rev-vdW-DF2 gives the H2 adsorbate on Ru(0001) precovered with acetylacetonate (acac) at an areal density of 2.5 nm⁻² (1.59 nm² cell, acac: acetylacetonate) a q_Bader(ads) of -0.06 e, a work function change upon adsorption, ΔΦ of -0.13 eV and a maximum harmonic vibrational wavenumber of the adsorbate of 2312 1/cm.